Simulation summary

At the PBE level, La2AuZn (P4/mmm, tetragonal) (ε_biax = +2.4% in the (001) plane) shows a N(E) within ~0.2 eV of E_F of 0.979 states/eV per atom and a direction-averaged in-plane stress σ_ip (positive for tension) of 1.764 GPa.
At the TPSS level, FePt2Ni (P4/mmm, tetragonal) (+2.25% shear deformation between [100] and [001]) shows a N(E) within ~0.2 eV of E_F of 0.686 states/eV per atom, an average Fermi velocity of 3.979 10⁵ m/s, a spin polarization P close to the Fermi level of -53.51 % and a max. atomic spin moment m_s of 3.359 Bohr magnetons.
According to PBE, Fe2CoMn (R3m, rhombohedral) (ε_biax = -1% in the (0001) plane) (remark: doubtful) has a N(E) within ~0.2 eV of E_F of 1.453 states/eV per atom, an average Fermi velocity of 2.486 10⁵ m/s, a spin polarization P close to the Fermi level of -5.38 %, a max. atomic spin moment m_s of 2.080 Bohr magnetons, a strain energy E_s of 2.873 meV/atom and a direction-averaged in-plane stress σ_ip (positive for tension) of -3.980 GPa.
According to TPSS, Ti4CN3 (Cmmm) has a N(E) within ~0.2 eV of E_F of 0.366 states/eV per atom.
At the PBE level, CuSiSb2 (P4/mmm, tetragonal) shows a N(E) within ~0.2 eV of E_F of 0.489 states/eV per atom.
According to PBEsol, Ti2SiGe (P-6m2) (-2% biaxial strain in the (11-20) plane) (remark: doubtful) has a N(E) within ~0.2 eV of E_F of 0.430 states/eV per atom.
According to r2SCAN, D0a NbNi3 has a N(E) within ~0.2 eV of E_F of 0.623 states/eV per atom.
At the rSCAN level, GeGa2Te4 (R-3m) (at 1.5 GPa) shows a N(E) within ~0.2 eV of E_F of 0.422 states/eV per atom.
According to PBEsol, Cr2HfTiN4 (P2/m, monoclinic) (+3.6% shear deformation between [100] and [010]) (remark: doubtful) has a N(E) within ~0.2 eV of E_F of 0.252 states/eV per atom, a spin polarization P close to the Fermi level of -61.91 % and a max. atomic spin moment m_s of 2.522 Bohr magnetons.
According to WC, gamma-VH2 (Fm-3m) has a N(E) within ~0.2 eV of E_F of 0.478 states/eV per atom and an average Fermi velocity of 3.421 10⁵ m/s.
According to TPSS, TaNb2N3 (P-3m1, trigonal) has a N(E) within ~0.2 eV of E_F of 0.443 states/eV per atom.
At the PBE level, ZrTaC (P3m1) shows a N(E) within ~0.2 eV of E_F of 1.012 states/eV per atom and an average Fermi velocity of 2.748 10⁵ m/s.